Calculated properties

PBE predicts that Co$_{2}$FeCd (space group Fm$\bar{3}$m, cubic) has an E$_{form}$ of 0.26 eV per atom.
r2SCAN predicts that Sc3AlN4 (space group P4/mmm) has a Hill-averaged shear modulus G$_{H}$ of 171.3 GPa, an E$_{Hill}$ of 407.2 GPa, an elastic stiffness constant C$_{11}$ of 453.7 GPa, an elastic stiffness constant C$_{12}$ of 65.29 GPa and an elastic stiffness constant C$_{13}$ of 127.0 GPa.